PBEsol predicts that In4GaP4As [I-4m2] has an electron effective mass of 0.04 electron masses.

PBEsol predicts that trigonal intermetallic BaCaZn2Sn2 [P-3m1] (remark: doubtful: it relaxed to a cell whose proportions differ from the given one's by over 8%) has an elastic constant C33 of 44.10 GPa, an elastic constant C44 of 33.75 GPa, a Poisson's ratio (Hill average) of 0.215, a longitudinal speed of sound in a polycrystal of 3.814 km/s, a transverse speed of sound in a polycrystal of 2.298 km/s and an elastic Debye temperature of 254.4 K.

r2SCAN gives monoclinic NbNO [C2/m] a mean distance from Nb to its 6 nearest neighbours of 2.065 Å.

r2SCAN predicts that YGa2AlN4 [Pmm2] has a formation energy of -1.03 eV per atom.

r2SCAN gives monoclinic NbAlO4 (+3% uniaxial strain along [010]) a static dielectric constant of 14.9. Experiment gives unstrained NbAlO4 (C2/m) a static permittivity of 12 (ceramic, at microwave frequency).

LDA gives monoclinic Cd2Pb2S3Te [Cm] (remark: doubtful: it relaxed to a cell whose proportions differ from the given one's by over 8%; without LO-TO splitting) a highest zone-center phonon of 233 cm⁻¹.

HSE06 gives rhombohedral TiVCN [R3m] (at 2.5 GPa) a density of states within about 0.2 eV of the Fermi level of 0.294 states/eV per atom and a mean Fermi velocity of 5.771 10⁵ m/s.

SevenNet-0 (machine-learned potential) gives Au3Mn2 [I4/mmm] (remark: not the ground state; without LO-TO splitting) a highest zone-center phonon of 176 cm⁻¹.

B1WC predicts that trigonal lanthanum manganese bismuth oxide LaMnBiO6 [P312] (remark: not the ground state) has a largest spin moment on one atom of 2.825 μB.

EV93 predicts that tetragonal WO3 [P4/ncc] has a calculated smallest direct gap of 1.429 eV. Experimentally, WO3 (P21/c) has a smallest direct gap of 3.5 eV (direct optical gap, photoelectrochemical).

PET-MAD-S 1.6 (machine-learned potential) predicts that Pb2MgSSe2 [Imm2] has a formation energy of -0.92 eV per atom.

PBEsol predicts that triclinic HgCdCuAs2O8 [P1] has a longitudinal speed of sound in a polycrystal of 3.740 km/s, a transverse speed of sound in a polycrystal of 1.823 km/s and an elastic Debye temperature of 253.8 K.